optB88-vdW//rev-vdW-DF2 gives the reaction Rh(cod)(Cp)* + O* → Rh(cod)* + cyclo[CH(O)CHCHCHCH]* on Rh(111) precovered with 7.6 O per nm² (1.57 nm² cell, cod: 1,5-cyclooctadiene) (remark: the same calculation in rev-vdW-DF2 missed its lab check on clean surfaces' barriers; the layer rearranges into a higher form than its reference, and a lower one may exist; the barrier may be too high, as the path starts above the reactants' lowest state; the search may have missed a lower arrangement of the layer; the barrier may be too low, as DFT didn't follow the whole path; the path may rise further; only an estimate, as no saddle converged) an activation energy relative to the separately adsorbed reactants of 1.89 eV.
ωB97X-D3(BJ) predicts that gaseous InBr3(py) (name: tribromo(pyridine)indium) has a central atom–ligand distance d(In–Br) of 2.455 Å, an In-N internuclear distance of 2.245 Å, a smallest Br–In–Br bond angle of 116 deg, a max. bond angle Br-In-Br of 119 deg, a smallest Br–In–N bond angle of 100 deg and a largest Br–In–N bond angle of 101 deg.
binary-encounter-Bethe (BEB) theory on Hartree-Fock orbitals with an ωB97M-V threshold gives gaseous TiCl3(O2CH) (name: trichloro(formato)titanium) (remark: not checked against measurements; Hartree-Fock's electronic state may differ from DFT's) a total ionisation cross section σ_ion for 100 eV electrons of 15.3 Å², a total ionisation cross section σ_ion for 200 eV electrons of 12.5 Å², a total ionisation cross section σ_ion for 500 eV electrons of 7.53 Å² and a total ionisation cross section σ_ion for 1000 eV electrons of 4.61 Å².
r²SCAN ΔSCF gives a Zr atom (bonded to 6 O at 2.00 to 2.46 Å and 1 Cl at 2.47 Å; bonded to the added Cl; 3.4 Å into the monoclinic ZrO2(010) from the electrode's outer plane) at Cl on O's site (2.1 Å into the monoclinic ZrO2(010) from the electrode's outer plane) in a stack of monoclinic ZrO2(010) between TiN(001) electrodes with 5.5 more O per nm² (remark: atoms' shifts narrowly missed their lab check; one small model of the interface; without the defect, a final state screened by an electron from the metal, up to 1 eV under the poorly screened one; a final state screened by an electron from the metal, up to 1 eV under the poorly screened one) a Zr 3d chemical shift relative to the same atom in the absence of the defect of -0.07 eV.
PBEsol predicts that platinum diffusion along the Σ5 (310)[001] symmetric tilt grain boundary in fcc copper (remark: the same calculation in r2SCAN missed its lab check) has a Pt_Cu–V_Cu pair migration barrier along [001] of 0.94 eV, a Pt_Cu–V_Cu pair migration barrier along [1-30] of 1.11 eV, a migration activation energy E_m of interstitial(cy) Pt parallel to [001] of 1.11 eV and a migration activation energy E_m of interstitial(cy) Pt parallel to [1-30] of 1.24 eV.
binary-encounter-Bethe (BEB) theory on Hartree-Fock orbitals with an ωB97M-V threshold predicts that gaseous Au(PF3) (name: (trifluorophosphine)gold) (remark: not checked against measurements; Hartree-Fock's electronic state may differ from DFT's) has an electron-impact ionisation rate coefficient for Maxwellian electrons at kT = 2 eV of 5.7e-16 m³/s, an electron-impact ionisation rate coefficient for Maxwellian electrons at kT = 3 eV of 3e-15 m³/s, an electron-impact ionisation rate coefficient for Maxwellian electrons at kT = 5 eV of 1.5e-14 m³/s and an electron-impact ionisation rate coefficient for Maxwellian electrons at kT = 10 eV of 6.7e-14 m³/s.
r²SCAN-D4//ωB97X-D3(BJ) gives the gas-phase dissociative ionization e⁻ + OEt → HCHO⁺ + CH3 + 2 e⁻ (parent molecule: ethoxyl radical) (remark: not checked against measurements; a structure keeps a stray imaginary mode) a thermochemical threshold at 0 K of 11.21 eV.
r²SCAN predicts that a Zn atom (neighbours O at 1.93, 2.10 and 2.11 Å; H at 1.58 Å; nearest metal Ga at 2.84 Å; 1.58 Å from the defect) at an O vacancy holding one H (charge 0; as H on metal; the missing O was bonded to 1 Ga and 2 Zn; nearest metals Zn at 1.5 Å, Zn at 2.1 Å, Ga at 2.7 Å, Ga at 3.0 Å and Ga at 3.4 Å) in amorphous Ga-Zn oxide (Ga:Zn = 1:1) (remark: not checked against measurements; a learned potential made the glass; the isotropic part lacks core polarization; this form is never the stable one in HSE06) has an isotropic HFCC of ⁶⁷Zn of 7.7 MHz, a ⁶⁷Zn hyperfine principal value (smallest in magnitude) of 7.4 MHz, a principal ⁶⁷Zn HFCC (middle in magnitude) of 7.4 MHz and a ⁶⁷Zn hyperfine coupling A_zz (largest-magnitude principal value) of 8.3 MHz.
transition-state theory on rev-vdW-DF2//r²SCAN+rVV10 gives the reaction O-H* + HfCl4 → O-HfCl3* + HCl at a full inhibitor layer of 3-hexyne (bound by hexyne + H* → C6H11*; 2.7 per nm²), less one molecule per cell, on amorphous TiO2 with 4.1 OH per nm² (1.46 nm² cell, gas at 10 Pa) (remark: not checked against measurements; one patch of a glass that a learned potential made; the separated products may be too high; with estimated vibrations) an Arrhenius activation energy of the gaseous product's desorption step, 250 °C of 0.48 eV and a common logarithm of k_des in s⁻¹ for the volatile product at 250 °C of 11.2.
PBEsol gives polar orthorhombic (Pca21) Hf0.75Zr0.25O2 with uncompensated vacancies on 1.56% of the O sites (stress-free, one quasi-random Hf24Zr8O63 cell) (remark: not checked against measurements) a B_VRH of 213 GPa and a Hill shear modulus, G_H of 109 GPa.
PBEsol on rescaled r²SCAN geometries gives an extra O atom in amorphous Ta4N (in one cell, at the most stable site, with nearby atoms Ta 2.02, Ta 2.05, Ta 2.09, Ta 2.14 Å away, without zero-point energy) (remark: not checked against measurements; a most stable site has a host atom moved to another place, and a lower one may have been missed; a learned potential made the glass) a solution energy E_sol at the lowest-energy site (per atom, referenced to triplet O2 gas) of -4.13 eV.
RPBE ΔSCF on r²SCAN+rVV10 geometries gives a C atom (in C6H5S; bonded to 2 C and S, and to Ru of the surface) of reacted PhSH (split into C6H5S (on Ru) and H (on Ru)) on bare Ru(0001) (coverage 0.99 per nm²) (remark: not checked against measurements; other products may be lower) a core-level C 1s binding-energy shift (relative to C bonded to 2 C and S in gaseous PhSH, after adding the adsorbate-free surface's work function) of -1.49 eV.
ωB97M-V//PBE0-D3(BJ) in PySCF gives the gas-phase reaction AlMe2(tBu) → AlHMe2 + Me2C=CH2 (remark: this method missed its lab check) a one-step enthalpy of the transition state relative to the reactants at 298 K of 127.1 kJ/mol.
ωB97M-V//r²SCAN+rVV10 gives the reaction O-H* + O-Hf(C5H5)(NMe2)2* → (O)2Hf(C5H5)(NMe2)* + HNMe2 (later ligand exchange; following O-H* + HfCp(NMe2)3 → O-Hf(C5H5)(NMe2)2* + HNMe2; the grafted Hf is bonded to one O of the surface) on amorphous SiO2 with 4.1 OH per nm² (1.45 nm² cell) (remark: r2SCAN+rVV10 missed its lab check on barriers; one patch of a glass that a learned potential made) a ΔE‡ of 0.46 eV, a reverse barrier from the adsorbed products of 1.05 eV and an overall kinetic barrier for reaction and desorption (largest cumulative climb between any state and a later one) of 0.66 eV.
HSE06 ΔSCF on r²SCAN+rVV10 geometries predicts that a surface O atom (bonded to 2 H and Al; donating an H bond to Cl; 0.2 Å below the adsorbate-free surface's top heavy atom) beside reacted SiMe3Cl (split into C3H9Si (on O) and Cl (with no bond to the surface)) on amorphous Al2O3 with 7.2 OH per nm² (coverage 0.90 per nm²) (remark: its lab check passed, but had no case like this; one small patch, and a learned potential made the glass; the surface is metastable, as it has a lower form; other products may be lower) has an E_B(O 1s) (adsorbate-free surface E_vac = 0, calibrated to one experimental line) of 539.39 eV and a ΔE_B(O 1s) relative to the substrate line of 3.39 eV.
r²SCAN+rVV10 predicts that the etch step (*Si)2(*SiH)Si(OH) + H2O(g) + H2O(g) → (*Si)2Si(OH)2 + *SiH2 + H2O(g) (H2O breaking the Si-Si dimer bond, with a second H2O as the proton's relay) on Si(100)-(2×1), with one H on each dimer atom (1.18 nm² cell) has an interatomic Si-O distance in the activated complex (bond made by the reaction) of 1.78 Å, an interatomic O-H distance in the activated complex (bond made by the reaction) of 1.34 Å, an interatomic Si-H distance in the activated complex (bond made by the reaction) of 2.28 Å, an O-H interatomic distance at the saddle point, shorter of two bonds the reaction breaks of 1.00 Å, a r‡(O-H), longer of two cleaved bonds of 1.10 Å and a Si···Si separation in the transition state, a bond that is broken of 3.61 Å.
harmonic transition-state theory on RPBE//rev-vdW-DF2 predicts that the CH2C(O)CHC(CH2)O + O → CH2C(O)CHC(CH)O + OH reaction with all species adsorbed on Mo(321) has a log10 k_fwd (s⁻¹ per site, unit coverages) at 200 °C of -0.1, a log10 k_fwd (s⁻¹ per site, unit coverages) at 300 °C of 2.2, a log10 k_fwd (s⁻¹ per site, unit coverages) at 400 °C of 3.8 and a log10 of the backward rate constant in site⁻¹ s⁻¹ at 300 °C and unit coverages of 2.7.
RPBE gives an Ag monomer at a B step, the kind with triangular microfacets, on Ag(111) (remark: the same calculation in r2SCAN+rVV10 missed its lab check on barriers) an E_a for hopping on the upper terrace of 0.056 eV, a ledge diffusion barrier, hopping at the foot of the step of 0.242 eV, a step-edge crossing barrier for a downward hop, referenced to the adatom at the upper edge of 0.249 eV, a step-edge (Ehrlich–Schwoebel) barrier for interlayer hopping, descent saddle minus terrace saddle of 0.169 eV, a step-edge exchange barrier for downward transport, referenced to the adatom at the upper edge of 0.187 eV and an Ehrlich–Schwoebel barrier for exchange (step-descent saddle energy minus terrace saddle energy) of 0.107 eV.
r²SCAN+rVV10//rev-vdW-DF2 predicts that the CH2NH–MoSi2(110) adsorption system (tetragonal substrate, molybdenum/silicon surface termination) (remark: the same calculation in rev-vdW-DF2 missed its lab check on binding energies) has a harmonic-oscillator adsorption free energy at 10 Pa, 200 °C of -1.03 eV, a harmonic-oscillator adsorption free energy at 10 Pa, 300 °C of -0.75 eV and a harmonic-oscillator adsorption free energy at 10 Pa, 400 °C of -0.47 eV.
PBE0-D3(BJ)//ωB97X-D3(BJ) gives dissociative ionization of gaseous Ni(CO)(PF3) to Ni(CO)⁺ + PF3 + 2e⁻ by electron impact (remark: not checked against measurements) a thermochemical threshold at 0 K of 8.97 eV.
LAK on r²SCAN geometries gives F-43m 3C-SiC with B impurities filling 3.12% of the Si sites (N_B = 1.5×10²¹ cm⁻³) (periodically repeated neutral dopants, lattice constants fixed at the undoped r2SCAN values, no SOC) (remark: not checked against measurements) a penetration of the Fermi level into the valence band of the impurity-free host with as many holes in a uniform negative background of 0.162 eV.
r²SCAN gives interstitial H in amorphous In2O3 (180-atom sample no. 3) (remark: a learned potential made the glass; the activation energy is too high, to judge by measurements) an effective long-range hopping barrier with the deepest site as energy zero, charge +1 of 1.42 eV.
ωB97M-V//ωB97X-D3(BJ) predicts that the gas-phase dissociative electron attachment e⁻ + InMe2 → InMe + CH3⁻ (remark: not checked against measurements) has a thermochemical threshold at 0 K of 1.06 eV.
HSE06-D3(BJ)//r²SCAN+rVV10 predicts that the reaction SiMe3(NMe2) → SiMe3* + NMe2* (dissociative adsorption) on clean GaAs(110) (1.35 nm² slab cell) (remark: not checked against measurements) has an adsorption energy before reaction (negative if bound) of -1.19 eV and a reaction energy ΔE, separated reactants → product of -0.89 eV.
HSE06 + transition-state theory with a kT/h prefactor gives an O vacancy near the interface of HfO2/SiO2 on Si(001) (0.8 Å into the amorphous SiO2 from interface 3, the second interface of SiO2 with HfO2, total charge +1, reaction: H in the O vacancy → the vacancy + H on a nearby anion) (remark: one path at one site in one model; not checked against measurements) a lg(k_f/s⁻¹), ZPE-corrected, at 125 °C of -10.2 and a lg(k_f/s⁻¹), ZPE-corrected, at 400 °C of -0.5.
r²SCAN+rVV10 gives the reaction SiH4(g) → SiH3* + H* (dissociative adsorption) at two bonded surface atoms (bare Ge and bare Ge) on otherwise H-terminated Ge(110) (1.36 nm² slab cell) a formed Si-Ge bond length in the final state (FS) of 2.39 Å and a formed H-Ge bond length in the final state (FS) of 1.54 Å.
HSE06 gives missing O atom near the interface of amorphous Al2O3 with amorphous SiO2 (layer: amorphous SiO2, distance from interface 2: 4.5 Å, bonded atoms: 2 Si) (remark: one site in one model; not converged with the cell's size; this method missed its lab check) a spacing of the (q/q−1) and (q+1/q) charge transition levels, U_eff = ε(q/q−1) − ε(q+1/q), at q = +1 of -0.10 eV.
PBE0-D3(BJ)//ωB97X-D3(BJ) predicts that gaseous CH3I (name: iodomethane) (remark: not checked against measurements) has an EA (adiabatic, anion made up of loosely associated fragments) of 0.72 eV and a vertical detachment energy of the anion (weakly bound fragments) of 3.08 eV.
r²SCAN gives H in an interstitial position in 2H-WS2 (2H polytype, at the measured lattice, charge -1, Cs symmetry, local vibrational mode: the highest of 4, mainly a stretch of S-H) (remark: rough, as the stretch pulls hard on its neighbours) a vibrational frequency in the harmonic approximation of 1520 cm-1 and a harmonic vibrational frequency of the deuterated defect (H → D) of 1084 cm-1.
B3LYP-D4/C-PCM predicts that the third transition state for Si–Ge bond cleavage in Si(GeH3)2(OH)-GeH3 (SiGe cluster model) by HF in water (3 further explicit waters, etchant at 1 mol/L, associative path; at this point: 2 H transfers) has a Si–Ge distance to the leaving group of 4.176 Å and a magnitude of the imaginary vibrational frequency of 1121 cm-1.
LAK on r²SCAN geometries gives 3C-SiC (F-43m) with Ge on 3.7% of the C sites (1.8×10²¹ cm⁻³) (periodic array of neutral dopants, at the undoped r2SCAN lattice, no spin-orbit coupling) (remark: not checked against measurements; the valence band edge is ill-defined) a calculated mean in-gap impurity-band position ⟨E_IB⟩ − E_VBM of 0.50 eV, a calculated lower edge of the in-gap impurity band relative to the VBM of 0.13 eV, a calculated E_top − E_VBM for the impurity band in the gap of 0.84 eV, a proportion of in-gap impurity band states occupied by electrons of 100 %, a Ge character of the in-gap impurity band of 27 % and a weight on the first coordination shell of Ge of the impurity band (IB) within the bandgap of 20 %.
ωB97X-D3(BJ) predicts that gaseous SnF2(NH2)2⁺ (doublet, cation of: diamidodifluorotin) has a lowest spin population (Hirshfeld) on an individual amido ligand of 0.00 and a highest sum of Hirshfeld atomic spin populations over one amido ligand of 0.96.